LAK on r2SCAN geometries gives a Ga atom (bonded to 4 O; 3.22 Å from the defect) at interstitial H (charge +1; as a hydroxyl; nearest metals Ga at 2.3 Å, In at 2.8 Å, Ga at 3.0 Å, Zn at 3.1 Å and Ga at 3.2 Å) in amorphous In-Ga-Zn oxide (In:Ga:Zn = 1:4:1) (remark: such values missed their lab check; a learned potential made the glass; includes a lasting rearrangement of the glass) a quadrupole coupling C_Q of ⁷¹Ga of 8.9 MHz.
HSE06-D3//r2SCAN+rVV10 predicts that ZnEt2 adsorbed on hydroxylated α-Al2O3(1-102), with 4.1 terminal OH and 4.1 bridging OH per nm² (associative (non-dissociative) adsorption at 0.82 nm⁻²) (remark: not checked against measurements) has an adsorption energy (negative if bound) of -1.48 eV.